Task: estimate the r²SCAN result for V3Mn3Si2 (space group R32, No. 155).
Answer: largest atom-resolved magnetic moment 1.89 μ_B, saturation magnetization 0.32 T and magnitude of the spin polarisation P at the Fermi energy 27 %

Q: What does r²SCAN give for HfZn (space group Pm-3m)?
A: The mean atomic volume is 17.6 Å^3/atom.

Q: What does RPBE give for Ni3RhSi8(111) surface (space group Pm-3m, No. 221) (spin-unpolarized)?
A: The surface energy is 0.88 J/m².

Q: What does r²SCAN give for Pd3Cu2(110) surface (space group P4/mmm, No. 123)?
A: The work function Φ is 4.97 eV.

Task: estimate the r²SCAN result for YAuAl (space group Pnma, No. 62).
Answer: net magnetization 0.00 μB/atom

Q: What does r²SCAN give for Pd2PtP (space group Pnma)?
A: The net magnetization is 0.00 μB/atom.

Q: What does r²SCAN+rVV10 give for Ra4CoO6 (space group R-3c, No. 167)?
A: The bulk modulus B_0 is 81 GPa.

Task: estimate the derived from HSE06, and from the study of doping limits (r²SCAN+rVV10, against HSE06's band edges) result for Cu2Al2Te3S (space group C2).
Answer: energy difference between the n-type and p-type doping limits 1.06 eV